| compound | space group | system | measured | theory | remark | result |
|---|---|---|---|---|---|---|
| monoclinic ordered CdSe0.25Te0.75 | Pm | -0.5% biaxial strain in the (001) plane | - | bond-order (force field) | - | lowest q = 0 optical phonon frequency ν_opt (minus sign if imaginary) 49.50 cm⁻¹ |
| monoclinic AsSeF | P21/m | - | - | HSE06+D3(BJ) | - | average volume per atom 21 Å³ per atom |
| rhombohedral ordered In0.2Ga0.8P0.4Sb0.6 | R3m | - | - | PBEsol | - | average volume per atom 26 Å³ per atom |
| zinc selenide (ZnSe) | - | -1.5% uniaxial strain along [001] | unstrained ZnSe (cubic, F-43m): static permittivity 9.25 (constant stress) | r²SCAN | - | static εr 9 |
| trigonal HfTiZr4N6 | P3m1 | - | - | r²SCAN | - | average volume per atom 12 Å³ per atom |
| trigonal Bi2CoO6 | P-31m | - | - | HLE17 | - | near-Fermi-level density of states (DOS, window half-width ≈ 0.2 eV) 0.173 states/eV per atom; spin polarization near EF -95.11 %; largest local magnetic moment (spin contribution) 2.662 Bohr magnetons |
| hexagonal Hf2MgC | P63/mmc | - | - | PBEsol | - | Voigt–Reuss–Hill shear modulus 42.47 GPa; modulus of elasticity (Hill average) 112.0 GPa; elastic stiffness constant C11 230.8 GPa; elastic stiffness constant C12 77.88 GPa; elastic stiffness constant C13 35.27 GPa; elastic stiffness constant C33 182.3 GPa |
| cubic Zn3Hf | Pm-3m | - | - | PBEsol | without LO-TO splitting | highest Γ-point phonon frequency 195 cm⁻¹ |
| orthorhombic IrTiGeSi | Cmmm | - | - | PBEsol+DMFT | - | maximum long-time d-shell magnetic moment in the paramagnetic phase 0.165 Bohr magnetons; largest instantaneous d-shell magnetic moment 1.643 Bohr magnetons; quasiparticle mass enhancement factor m*/mb 1.094 |
| tetragonal ordered Mg0.2Hg0.8Se0.8Te0.2 | I-4m2 | +3.6% biaxial strain in the (001) plane | - | WC | - | lowest q = 0 optical phonon frequency ν_opt (minus sign if imaginary) 15.76 cm⁻¹ |
| tetragonal GaHg2CuS4 | I-4 | - | - | PBEsol | - | formation energy -0.4 eV atom⁻¹ |
| hexagonal ZnAuHf | P-6m2 | - | - | LDA | - | near-Fermi-level density of states (DOS, window half-width ≈ 0.2 eV) 0.526 states/eV per atom; mean Fermi velocity ⟨vF⟩ 5.838 10⁵ m/s |